Calculated properties

formula & symmetry & method & result \\
\hline
Ba$_2$O$_6$ScTe & Fm$\bar{3}$m & r²SCAN & plasma frequency ω$_{p}$ 2.42 eV; √⟨v_F²⟩ 3.37 ×10⁵ m/s; resistivity–mean free path product (ρλ) 28.7 ×10⁻¹⁶ Ω m² \\
K$_4$S$_5$U & I4 & r²SCAN+rVV10 & formation enthalpy -1.47 eV atom⁻¹ \\
SmNiB$_{4}$ & No. 139 & r²SCAN & reflectivity at 450 nm 41 %; reflectivity at 550 nm 47 %; reflectivity at 633 nm 48 %; reflectivity at 650 nm 49 % \\
SrIn$_{4}$Ga$_{3}$ & No. 123 & r²SCAN & average atomic basin volume of strontium from Bader analysis 21.5 Å^3; average atomic basin volume of indium from Bader analysis 26.9 Å^3; average atomic basin volume of gallium from Bader analysis 23.6 Å^3 \\
KYb2F7 & Cmmm & HSE & calculated E$_{g}$ (direct) 6.59 eV \\
Sr$_{2}$Pt$_{4}$ZnGa$_{3}$ & No. 115 & r²SCAN & total DOS at the Fermi energy calculated with SOC 0.49 per eV per atom \\
VMnFe$_{6}$ & No. 200 & r²SCAN & V 3d electron count per atom (filled states) 4.0; mean energy of the filled vanadium 3d states measured from the Fermi level -2.15 eV; Mn 3d electron count per atom (filled states) 5.7; mean energy of the filled manganese 3d states measured from the Fermi level -3.24 eV; Fe 3d electron count per atom (filled states) 6.7; mean energy of the filled iron 3d states measured from the Fermi level -2.87 eV \\
C$_{26}$H$_{34}$Cl$_{4}$NOPPd & No. 1 & r²SCAN+rVV10 shifted to the HSE06 gap & refractive index at 589 nm in a direction 41° from the a axis 1.73; index of refraction at 589 nm for light polarized 22° from the c-axis 1.84; n (λ = 589 nm, E at 39° to b) 1.90 \\